First-principles data

With r²SCAN+U, we obtain for monoclinic FeO (ferrous oxide) (C2/c) a density of 5.67 g/cm³ and an energy above competing phases of 93 meV/atom. As measured, FeO (Fm-3m) has a density of 5.8 g/cm³ (293 K).